Crystal & Space group & Case & Method & Remark & Result \\
\hline
cubic perovskite CsSnF$_3$ & - & - & CHGNet 0.3.0 (machine-learned potential) & - & bulk modulus 29 GPa \\
HfWN2 & P4/mmm & - & DFT (PBEsol) & - & density of states within about 0.2 eV of the Fermi level 0.532 states/eV per atom; mean Fermi velocity 6.303 10⁵ m/s \\
RuRhNiAl$_3$ & P4mm & - & BLYP & doubtful: it includes the strain energy of another functional's geometry & energy of formation -0.8 eV per atom \\
TiNbRu4IrAl3 & Amm2 & -2.25% biaxial strain in the (100) plane & DFT (PBEsol) & - & energy relative to the unstrained cell 17.92 meV/atom; mean in-plane stress, positive in tension -8.928 GPa \\
Sn$_2$Pb$_3$Si$_3$ & R3m & (0001) in-plane biaxial strain of -2% & DFT (PBE) & - & lattice constant a 4.394 Å; lattice constant c 45.17 Å; density 6.222 g/cm³; mean distance to the nearest neighbour 2.702 Å; shortest distance from Pb to its first shell of neighbours 2.698 Å; longest distance from Pb to its first shell of neighbours 2.963 Å \\
InLiO & P4/mmm & - & PET-MAD-S 1.6 (machine-learned potential) & - & lowest optical phonon at the zone centre (negative if imaginary) 145.9 cm⁻¹ \\
Sr$_2$CdOsO$_6$ & Fm$\bar{3}$m & - & AM05 & doubtful: it includes the strain energy of another functional's geometry & energy of formation -1.9 eV per atom \\
ordered HfSn$_{0.5}$Si$_{0.5}$O$_4$ & Pm & - & DFT (PBEsol) & - & computed band gap 2.7 eV \\